Crystal; Symmetry; Case; Method; Remark; Result
bare Ag(111); -; ordered monolayer of the thiol C6HF5S (R-SH → RS* + ½ H2, R = pentafluorophenyl), 3.47 molecules per nm², 2 per cell; BEEF-vdW on rev-vdW-DF2 geometries; "not checked against measurements; without the metal adatoms that real thiolates bind"; energy of reaction per attached molecule starting from the unfunctionalised substrate and the gas (negative if downhill) -0.69 eV
substrate-free Hf0.5Zr0.5O2 film 6 cation layers thick, cut parallel to the (101) plane of the tetragonal P42/nmc crystal; -; indexed on a 3.6 × 3.6 × 5.2 Å cell, Hf and Zr in alternate planes, with 2 H2O taken up on each face, doped with 1 Ge for Hf per 45 Å² cell, dopants in the outermost cation layer at the face with the higher vacuum level before doping; r2SCAN+rVV10; "not checked against measurements; sensitive to the arrangement of H"; vacuum-level shift on doping at the face where the level was initially higher minus that at the face where it was initially lower -0.16 eV
HfSi2; Cmcm; interstitial N next to a vacancy of Si, vacancy on the 4c Si site whose nearest neighbor is Si at 2.58 Å, in a hole beside the vacant site; PBEsol; not checked against measurements; "formation energy relative to that of off-center N on Si's site, at the 4c Si site whose nearest neighbor is Si at 2.58 Å -0.10 eV; defect formation energy relative to the lowest-energy N site at the Hf-rich limit where a native defect becomes spontaneous 1.03 eV; defect formation energy relative to the lowest-energy N site at the Si-rich limit where a native defect becomes spontaneous 2.73 eV; defect formation energy relative to the lowest-energy N site, with chemical potentials halfway between their extremes 1.03 eV"
adsorbed CHC on the Ni-terminated δ-phase Ni2Si(100) slab (lattice parameters b < a < c) with a preadsorbed Si coverage of 15.3 nm⁻²; -; 1.05 nm² cell; optB88-vdW//rev-vdW-DF2; the same calculation in rev-vdW-DF2 missed its lab check on clean surfaces; "E_f (vs. CH4(g), H2(g)) 2.86 eV; change in adsorbate binding energy from the clean surface (positive = weakened, negative = strengthened) -0.38 eV"
a-In-Zn-O (cation ratio In:Zn = 1:1); -; O atom (neighbours Zn at 1.96 Å (which has 4 O), Zn at 2.02 Å (4 O), In at 2.24 Å (5 O), In at 2.26 Å (6 O)), defect-free, quenched sample 6, 1 eV broadening, energy scale calibrated to ZnO's measured peak; r2SCAN with a full core hole; "not checked against measurements; a learned potential made the glass"; "absolute height of the 1st of 3 peaks in the oxygen K-edge absorption spectrum 1.02 Mb; absolute height of the 2nd of 3 peaks in the oxygen K-edge absorption spectrum 1.03 Mb; photoabsorption cross-section σ at the 3rd of 3 O K-edge peaks 0.85 Mb"
a-HfO2 on monolayer WS2; -; "O atom (bonded to 1 O at 1.44 Å and 3 Hf at 2.30 to 2.32 Å; 1.4 Å from the defect's centre; 3.2 Å into the amorphous HfO2 from the interface) at an O dangling bond (backed by one Hf) (charge +1; 2.5 Å into the amorphous HfO2 from the interface) in a stack"; PBEsol ΔSCF on HSE06+D3(BJ) geometries; "atoms' shifts narrowly missed their lab check; one small model of the interface; atoms move off their sites"; "XPS binding-energy shift of O 1s from the same atom's defect-free value 2.91 eV; contribution of initial-state effects to the oxygen 1s XPS shift compared with the same atom without the defect 2.81 eV; final-state relaxation contribution to the O 1s BE shift vs. the same atom with no defect 0.10 eV"
cubic boron monoarsenide; F-43m, cubic; Sn replacing B, in its lowest form at each charge; HSE06; not checked against measurements; elastic dipole P at charge 0, with Pij = P δij (positive for expansion of the host) 21.3 eV
HfSiO4; I41/amd; Co on Hf's site, charge +1, spin 3, about C1 symmetry, nucleus: O with 1 Si at 1.72 Å and 1 Hf at 2.41 Å, 2.34 Å from the atom with the most spin; PBEsol on HSE06 geometries; "a lower, rearranged state exists; the ground state is unsure"; "isotropic hyperfine interaction with the oxygen-17 nucleus -13.0 MHz; anisotropic ¹⁷O hyperfine coupling constant b (A∥ = a + 2b) -9.54 MHz; eQV_zz/h at the ¹⁷O nucleus -4.20 MHz; net unpaired spin inside the atomic Voronoi polyhedron 0.548 electrons"
rock-salt magnesium monoxide; -; Ti replacing Mg adjacent to an O vacancy, charge -1, spin 3/2, about C4v symmetry, nucleus: Mg with 5 O at 2.11 to 2.15 Å, 2.81 Å from the atom with the most spin, mean of 4 alike; HSE06; the isotropic part lacks core polarization; "magnesium-25 hyperfine interaction along the principal axis of weakest coupling -6.87 MHz; ²⁵Mg principal hyperfine coupling constant of intermediate magnitude -7.07 MHz; largest-magnitude principal value of the ²⁵Mg hyperfine tensor -8.94 MHz"
a-In-Ga-O (cation ratio In:Ga = 3:1); -; "O atom (bonded to 4 In; 3.82 Å from the defect) at interstitial H (charge -1; as a hydroxyl; nearest metals In at 2.6 Å, In at 2.6 Å, In at 3.0 Å, In at 3.0 Å and Ga at 3.2 Å)"; r²SCAN; "not checked against measurements; a learned potential made the glass; it may ionize in a larger cell; metals trap two of the electrons, and in HSE06 such forms are almost never as stable as charge +1; includes a lasting rearrangement of the glass; without the cell's charged background, about 0.2 eV higher per unit of positive charge; with the core hole its sign may differ"; "O 1s binding energy shift in the initial-state approximation, relative to the O mean in the pristine film 0.17 eV; O 1s BE shift (initial state only, same atom, defective minus pristine) 0.01 eV"
Hf2Si2O5N2 (amorphous); -; reaction Hf-O + H2 → Hf-H + H-O of one molecule with one Hf-O bond, at one 2.11 Å bond picked as typical, with the attacked Hf bonded to 4 O and 2 N, and the leaving O to 1 Si and 2 Hf at angles of 97° and 100° to the bond; transition-state theory on r2SCAN+rVV10; "not checked against measurements; a learned potential made the glass; other bonds change too; includes the molecule's move from another atom, where it may react more easily; no tunnelling or back reaction"; "log10 prefactor (s⁻¹, incl. ZPE term, 25 °C) 13.1; log10 prefactor (s⁻¹, incl. ZPE term, 400 °C) 12.9; log10 prefactor (s⁻¹, incl. ZPE term, 900 °C) 12.7"
the reaction Si2H6* → SiH3SiH2* + H* on Mo(321) precovered with 7.2 Cl per nm²; -; 1.11 nm² cell; optB88-vdW//rev-vdW-DF2; "not checked against measurements; the layer rearranges into a higher form than its reference, and a lower one may exist; an adsorbed state may be short-lived; it may split as it lands; an adsorbate has partly split"; reaction energy for separately adsorbed reactants and products -1.29 eV